First-principles data

With DFT-r2SCAN, we obtain for BaCu4Te3 (space group Cmcm) a gap slope with pressure of -40.3 meV/GPa, a theoretical gap slope with log volume of 1.86 eV, a theoretical least direct gap slope with log volume of 1.86 eV and a hydrostatic bulk modulus of 46.3 GPa.

With r2SCAN+SOC, we obtain for BaPb3S4 (space group Cmmm) a valence spin splitting of 0.00 meV, a valence spin splitting coefficient α of 0.00 eV Å, a conduction spin splitting of 0.00 meV and a conduction spin splitting coefficient α of 0.00 eV Å.

With DFT-r2SCAN, we obtain for La2Rh3AuSn4 (space group #115) a wavelength (dip in reflectance) of 400 nm and a reflectance (dip in reflectance) of 34 %.

Calculations on BaCa2V2O8 (space group #166) with DFT-r2SCAN yield a mean Bader basin volume (Ba) of 21.8 Å³, a mean Bader basin volume (Ca) of 12.4 Å³, a mean Bader basin volume (V) of 7.2 Å³ and a mean Bader basin volume (O) of 14.4 Å³.

Calculations on Y3RhGa3Sn2 (space group #189) with DFT-r2SCAN yield a wavelength (dip in reflectance) of 430 nm and a reflectance (dip in reflectance) of 48 %.

With r2SCAN+rVV10, we obtain for C12H7Cl4NO2S (space group P-1) a volume of 13.1 Å³ per atom.

Calculations on Ca2AuGa (space group #11) with DFT-r2SCAN yield an absorption of a small sphere in water (400 to 700 nm) of 42 μm²/μm³ and an absorption of a small sphere in water (700 to 1350 nm) of 5.0 μm²/μm³.

Calculations on Sc5Ge2Te2 (space group #64) with DFT-r2SCAN (remark: metallic, and in good metals electrons carry most of the heat) yield a bulk over shear modulus of 1.59, a longitudinal sound speed of 4.99 km/s, a transverse sound speed of 2.92 km/s, a mean sound speed of 3.24 km/s, a Debye temperature of 344 K and a minimum lattice thermal conductivity of 0.77 W/(m K).